Computed values

r2SCAN gives La3NiPt2Sn3 (space group P-62m, #189) a volume-specific absorption cross-section σ_abs/V of a small sphere in H₂O (400–700 nm) of 13 μm²/μm³ and a volume-specific absorption cross-section σ_abs/V of a small sphere in H₂O (700–1350 nm) of 4.6 μm²/μm³.